initially bare Si(100), with buckled dimers (p(2×2)), after adsorbing 6.8 I per nm², reaction HI(g) → I(surface) + 1/2 H2(g), 1.18 nm² cell
functional: rev-vdW-DF2//r2SCAN+rVV10
remark: r2SCAN+rVV10 missed its lab check on metals
mean reaction energy between zero coverage and this coverage: -1.74 eV